At the r2SCAN+rVV10 on rev-vdW-DF2 geometries level, an ordered monolayer of the carboxylic acid C7H5F9O2 (R-COOH → RCOO* + H*, R = 1H,1H,2H,2H-perfluorohexyl, H* on a surface anion) on (-111) face of bare monoclinic HfO₂ (2.29 molecules/nm², 1 per cell) (remark: this kind of calculation missed its lab check; such changes were mostly too negative) shows a change in work function on coating (the step in the vacuum level, with no band bending) of -0.38 eV.

According to HSE06 on r2SCAN geometries, an O atom (bonded to 3 Ga; 3.91 Å from the defect) at an O vacancy (charge +2; the missing O was bonded to 1 In and 2 Ga; nearest metals Ga at 2.2 Å, Ga at 2.4 Å, Ga at 2.8 Å, Ga at 2.8 Å and In at 2.9 Å) in amorphous InGaO_x (In/Ga = 1/5) (remark: such values missed their lab check; a learned potential made the glass; the sign means little, as η is near 1) has a quadrupole coupling C_Q of ¹⁷O of 5.02 MHz.

According to DD-PBE0 on HSE06 geometries, Ta on Al's site in alpha-Al2O3 [R-3c] (charge 0, spin 1, about C3 symmetry, nucleus: Al with 6 O at 1.84 to 2.00 Å, 3.5 Å from the atom with the most spin, mean of 3 alike) has a quadrupole coupling eQVzz/h of ²⁷Al of -5.12 MHz and a net spin on the atom (in its Voronoi cell) of 0.004 electrons.

According to r2SCAN on HSE06 geometries, a rhenium dopant on a gallium site in InGaZnO₄ [P2/m, monoclinic] (Ga and Zn ordered in rows, charge +1, spin 3/2, about C1 symmetry, nucleus: In with 6 O at 2.13 to 2.25 Å, 3.7 Å from the atom with the most spin) (remark: the sign means little, as η is near 1) has a quadrupole coupling eQVzz/h of ¹¹⁵In of -159 MHz.

At the r2SCAN+rVV10 level, the etch step HCl(g) → Cl (on 1 In) + H (on 1 As) (HCl splitting its H-Cl bond, starting over In and As) on uncovered InAs (110) crystal face (computational cell spanning 1.57 nm² in the surface plane) (remark: not checked against measurements) shows an activation barrier (from the adsorbed state) of 0.01 eV, a transition-state energy (relative to the separated reactants) of -0.56 eV and a reverse barrier of 0.47 eV.

At the r2SCAN+rVV10 level, one Kr atom in amorphous phase of Ga₂O₃ (site of lowest insertion energy in one supercell, nearest atom of the unperturbed glass 2.22 Å from its center, tightest contact Kr–O 2.75 Å) (remark: not checked against measurements; a learned potential made the glass) shows a solution energy (from the free gas, negative if bound) of 1.49 eV and a zero-point correction to the solution energy of 0.03 eV.

At the r²SCAN level, an O atom (bonded to 1 Ga and 2 Zn at 1.78 to 1.96 Å) in amorphous GaZnO_x (Ga/Zn = 1/2) (quenched sample no. 5, free of defects) (remark: such values missed their lab check; a learned potential made the glass; the sign means little, as η is near 1) shows a quadrupole coupling C_Q of ¹⁷O of -4.52 MHz and a field-gradient asymmetry η of 0.91.

According to HSE06 on r2SCAN geometries, an In atom (bonded to 6 O; 3.69 Å from the defect) at interstitial H (charge -1; as H on metal; nearest metals Zn at 1.9 Å, In at 2.0 Å, Zn at 2.1 Å, Zn at 2.8 Å and In at 3.3 Å) in amorphous InZnO_x (In/Zn = 2/1) (remark: such values missed their lab check, which had only other elements; a learned potential made the glass; usually not the lowest form at this charge) has a quadrupole coupling C_Q of ¹¹⁵In of -167 MHz.

According to harmonic transition-state theory on RPBE//rev-vdW-DF2, the reaction HfH(cyclo[CCHCHCHCH])Cp(NH)Cl* → HfH(cyclo[CCHCHCHCH])Cp(NH)* + Cl* on Hf/N-terminated HfN(100) has a log10 of the forward rate constant in s⁻¹ (200 °C) of 11.0, a log10 of the forward rate constant in s⁻¹ (300 °C) of 11.3, a log10 of the forward rate constant in s⁻¹ (400 °C) of 11.4 and a log10 of the backward rate constant in s⁻¹ (300 °C, per site at unit coverages) of 7.3.

At the PBEsol on HSE06 geometries level, a tantalum dopant on an aluminum site in AlN (charge +1, spin 1/2, about Cs symmetry, nucleus: Al with 4 N at 1.86 to 1.93 Å, 2.99 Å from the atom with the most spin, mean of 2 alike) (remark: the isotropic part lacks core polarization) shows an isotropic ²⁷Al hyperfine coupling a of 9.13 MHz and an axial ²⁷Al hyperfine coupling b (A∥ = a + 2b) of 0.36 MHz.

At the r²SCAN level, an In atom (bonded to 6 O; 3.21 Å from the defect) at an O vacancy holding one H (charge -1; as H on metal; the missing O was bonded to 3 In and 1 Zn; nearest metals In at 1.6 Å, In at 2.0 Å, Zn at 2.1 Å, In at 2.7 Å and In at 3.4 Å) in amorphous In-Ga-Zn oxide (In:Ga:Zn = 5:1:3) (remark: such values missed their lab check, which had only other elements; a learned potential made the glass; it may ionize in a larger cell; metals trap two of the electrons, and in HSE06 such forms are almost never as stable as charge +1) shows a quadrupole coupling C_Q of ¹¹⁵In of -184 MHz and a field-gradient asymmetry η of 0.15.

According to GGA-PBEsol, the band of the Si-O stretch of OH bonded to Hf and Si (one mode per cell) at the reacting site after the step O-Hf(OMe)3* + H2S → O-Hf(OMe)2(SH)* + MeOH (earlier: Hf(OMe)4 monomer binds at O-H and loses OMe as MeOH) on alpha-cristobalite SiO₂ (101) surface carrying 4.9 × 10¹⁴ single silanols/cm² (cell covering 1.6 square nanometres) (remark: the product may have lower forms) has a mean length of the stretching bonds of 1.681 Å.